Computed values

| crystal | symmetry | case | method | RPA adsorption energy of CO [eV] |
|---|---|---|---|---|
| Sc2ZrMoN4 | P2/c | (10-1) surface, sites: 2 | RPA, on RPBE's structures | -1.13 |
| ZrAl2 (zirconium dialuminide) | Fd-3m | (111)-oriented surface, sites: 2 | RPA, on RPBE's structures | -1.71 |
| Ni3Ga2Al(10-10) slab | P-6m2 | - | RPA, on RPBE's structures | -1.58 |
| MgRhIn2(001) slab | Cmcm | sites: 2 | RPA, on RPBE's structures | -0.81 |